With DFT-PBEsol, we obtain for NiPdGe2 (Pmn21, #31) ((001) in-plane biaxial strain of -3.6%) a longest Ge bond length in the first coordination shell of 2.788 Å and an εzz (z normal to the (001) plane) of 4.815 %.